Crystal	Symmetry	System	Theory	Remark	Surface formation energy [J/m2]
Al4CuAu (100)	I422	6.2 Å thick	DFT-PBEsol	-	1.25
In2NP (11-20)	P3m1	9.7 Å thick	DFT-r2SCAN	-	0.46
β-GaCo (110)	-	8.1 Å thick	DFT-PBEsol	doubtful: it includes the strain energy of another functional's geometry	1.82
NiIrSi2 (110)	Pmm2	8.9 Å thick	DFT-PBEsol	-	1.33
W2NbCN2 (100)	C2	9.1 Å thick	DFT-PBEsol	-	3.41
Zn2MgO3 (11-20)	P3m1	6.4 Å thick	DFT-PBE	doubtful: it includes the strain energy of another functional's geometry	1.14
FeLiO2 (001)	I41/amd	8.1 Å thick	CHGNet 0.3.0 (machine-learned potential)	-	0.59
AlInO3 (100)	C2/m	6.3 Å thick	PBE+D3(BJ)	doubtful: it includes the strain energy of another functional's geometry	0.63